Simulation summary

HSE06 hybrid DFT predicts that ZrOSe (P2₁3) has a computed Eg^dir of 3.60 eV and a computed band gap in the presence of spin-orbit coupling of 2.78 eV.
r2SCAN meta-GGA predicts that Ca₃ZrO₅ (P3) has a computed Eg^dir of 4.58 eV.
HSE06 hybrid DFT gives NaLaTc₂O₆ (Pmn2₁) a computed Eg^dir of 2.63 eV, a ρ_calc of 6.37 g/cm3 and a signed distance to the hull of all other phases (positive above) of -22 meV per atom.
r2SCAN meta-GGA gives Mg₃Sc₂N₄ (Cm) (ISPIN = 1) a computed Eg^dir of 0.54 eV.
r2SCAN meta-GGA predicts that Sr2Lu2O5 (Cmcm) has a computed Eg^dir of 3.83 eV.
HSE06 hybrid DFT gives ordered Cs₀.₇₅Li₀.₂₅Ge (Pnma) a computed Eg^dir of 1.61 eV and a computed band gap in the presence of spin-orbit coupling of 1.61 eV.
When ZnSnO3 (R3c) is measured, the band gap is 3.4 eV. HSE06 hybrid DFT predicts that LN-type ZnSnO₃ has a computed Eg^dir of 3.15 eV.
HSE06 hybrid DFT gives Zn₃Be₂SiP₂Se₄ (Cm) a computed Eg^dir of 2.97 eV.
HSE06 hybrid DFT gives NaFeGeO4 (Pnma) a computed Eg^dir of 2.89 eV.
HSE06 hybrid DFT gives Sc₂IrO₆ (P3̄1m) a computed Eg^dir of 1.23 eV.
HSE06 hybrid DFT predicts that α-SrBr₂ has a computed Eg^dir of 5.54 eV.
r2SCANh predicts that Lu₂MgHfO₆ (P2₁/c) has a computed Eg^dir of 6.68 eV, a computed band gap in the presence of spin-orbit coupling of 6.50 eV, a ρ_calc of 9.19 g/cm3 and a signed distance to the hull of all other phases (positive above) of 58 meV per atom.
r2SCAN meta-GGA predicts that MgAlGeN₃ (P2₁) has a computed Eg^dir of 3.77 eV.
HSE06 hybrid DFT gives ZnThO₃ (Pnma) a computed Eg^dir of 5.08 eV.
HSE06 hybrid DFT gives Sr₄As₂Te (I4̄2d) a computed Eg^dir of 2.22 eV.
HSE06 hybrid DFT gives ZnFe₂S₄ (Pmn2₁) a computed Eg^dir of 2.36 eV.
r2SCAN+U predicts that Mn₂TiWO₆ (P1) has a computed Eg^dir of 1.63 eV.
r2SCAN meta-GGA gives AlTaO₄ (Cm) (ISPIN = 1) a computed Eg^dir of 3.75 eV.
HSE06 hybrid DFT gives MgB₁₂H₉ (C2/m) a computed Eg^dir of 5.31 eV.
HSE06 hybrid DFT predicts that MgBeSe₂ (I4̄2d) has a computed Eg^dir of 3.65 eV.
r2SCAN meta-GGA gives NaMgHf₃N₅ (Cm) a computed Eg^dir of 1.76 eV.
In experiments on MgGeP2 (sphalerite, F-43m), the band gap is 2.0 eV. HSE06 hybrid DFT predicts that MgGeP₂ (Pna2₁) has a computed Eg^dir of 2.38 eV.
r2SCAN+rVV10 predicts that Al2SeF4 (Fmmm) has a computed Eg^dir of 2.45 eV.
HSE06 hybrid DFT gives Ba₂Y₂S₅ (P2₁/m) a computed Eg^dir of 2.38 eV and a ρ_calc of 4.10 g/cm3.
r2SCAN meta-GGA gives Ta₃O₄N (P3c1) a computed Eg^dir of 0.36 eV.
r2SCAN+U predicts that AlVO₂(BO₃) (Cmc2₁) has a computed Eg^dir of 1.33 eV.
HSE06 hybrid DFT predicts that Mg₅Fe₂O₈ (P3̄m1) has a computed Eg^dir of 2.93 eV.
HSE06+D3 predicts that SbC₂N₂F₅ (Cmcm) has a computed Eg^dir of 6.58 eV, a ρ_calc of 2.68 g/cm3 and a signed distance to the hull of all other phases (positive above) of 378 meV per atom.
HSE06 hybrid DFT predicts that FeAuF₅ (C2/c) has a computed Eg^dir of 2.83 eV.
r2SCAN+rVV10 gives SbAsSe₄ (C2) a computed Eg^dir of 0.92 eV.
HSE06 hybrid DFT predicts that Ca₂MgZnAs₂Cl₂ (R3m) has a computed Eg^dir of 2.18 eV, a ρ_calc of 3.19 g/cm3 and a signed distance to the hull of all other phases (positive above) of 11 meV per atom.
r2SCAN+U+rVV10 gives MoF₅ (C2/m) a computed Eg^dir of 1.82 eV.